DFT results

DFT (LDA) gives Rh₅Ti₃ [No. 123] a mean density of states in a window of roughly ±0.2 eV centred on E_F of 0.864 states/eV per atom.
DFT-r2SCAN predicts that monoclinic Cu₂GeS₃ (+1.5% equibiaxial strain in (010), other strain components zero) has an average nearest-neighbor distance of 2.265 Å, a shortest bond length from S to its first coordination sphere of 2.223 Å and a maximum first-shell S–neighbour separation r_max of 2.383 Å.
DFT-HSE06 gives Cl₅Cs₂GeI [No. 107] a calculated bandgap energy of 2.44 eV.
DFT-r2SCAN predicts that Cs₂I₄InK [No. 10] (remark: doubtful) has a harmonic average of the effective mass of holes over crystal directions of 1.318 m₀.